Simulation summary

rev-vdW-DF2 predicts that the band of the Si-O stretch of OH bonded to Si (mixed with the motion of the slab's own bonds; bend of OH bonded to Si; the lower in wavenumber of 2 such; 2 modes per cell) at the reacting site after the step O-Hf(C5H5)2Cl* + H2O → O-Hf(C5H5)2(OH)* + HCl (earlier: HfCp2Cl2 binds at O-H and loses Cl as HCl) on hydroxylated α-cristobalite SiO2(101) (single silanols, 4.9 OH/nm²) (1.6 nm² cell) (remark: the product may have lower forms) has an average length of the stretching bonds of 1.648 Å.